Computed values

crystal & space group & functional & result \\
\hline
CuFe(PO$_{4}$)$_{2}$ & P2$_{1}$/m, No. 11 & r2SCAN+U & hole effective mass along [010] 2.7 m₀ \\
MnSiPO & Pmc2$_{1}$, No. 26 & DFT (r2SCAN) & hole effective mass along the a axis 0.38 m₀; hole effective mass along the c axis 4.1 m₀; hole effective mass along [010] 4.5 m₀ \\
CaAs$_{4}$ & P4$_{1}$2$_{1}$2, No. 92 & r2SCAN+rVV10 & m$_{h}$* (ab plane) 1.9 m₀; hole effective mass along the c axis 3.6 m₀ \\
K2NaAlSb2 & Ibam & r2SCAN+rVV10 & hole effective mass along the c axis 0.81 m₀; hole effective mass along the a axis 2.3 m₀; hole effective mass along [010] 33 m₀ \\
La$_{2}$MgMnO$_{6}$ & R$\bar{3}$, No. 148 & r2SCAN+U & m$_{h}$* (ab plane) 4.8 m₀; hole effective mass along the c axis 1.9 m₀ \\
PaMnH$_{6}$ & R$\bar{3}$m, No. 166 & DFT (r2SCAN) & m$_{h}$* (ab plane) 2.1 m₀; hole effective mass along the c axis 3.0 m₀ \\
C$_{6}$H$_{10}$Br$_{2}$Cl$_{2}$CuN$_{8}$ & P2$_{1}$/c, No. 14 & r2SCAN+rVV10 & hole effective mass along the c axis 0.66 m₀; hole effective mass along [010] 2.1 m₀ \\
Sr$_{4}$SBr$_{6}$ & P4$_{2}$/nmc, No. 137 & r2SCAN+rVV10 & m$_{h}$* (ab plane) 19 m₀; hole effective mass along the c axis 36 m₀ \\
BaV$_{13}$O$_{18}$ & P1, No. 1 & r2SCAN+U & hole effective mass at 41° from the normal to the ac plane 8.4 m₀; hole effective mass at 45° from the a axis 17 m₀; effective mass of holes at 35° to the ab-plane normal 38 m₀ \\
LiSrYSe$_{3}$ & C2/m, No. 12 & r2SCAN+rVV10 & effective hole mass 9° away from the [101] direction 0.37 m₀; hole band mass in a direction inclined at 23° to [001] 1.6 m₀; hole effective mass along [010] 3.7 m₀ \\
Pb9As4S15 & R3m & r2SCAN+rVV10 & m$_{h}$* (ab plane) 3.7 m₀; hole effective mass along the c axis 0.91 m₀ \\
Na$_{3}$In$_{3}$VCl$_{8}$ & R$\bar{3}$m, No. 166 & r2SCAN+U+rVV10 & m$_{h}$* (ab plane) 7.0 m₀; hole effective mass along the c axis 2.5 m₀ \\